the reaction RuCp2* + O* → Ru(Cp)* + cyclo[CH(O)CHCHCHCH]* on Ru(10-15) was studied in r²SCAN+rVV10//rev-vdW-DF2 (remark: this method puts whole depositions too far uphill), where its ΔE_rxn (species adsorbed separately) equals -0.34 eV.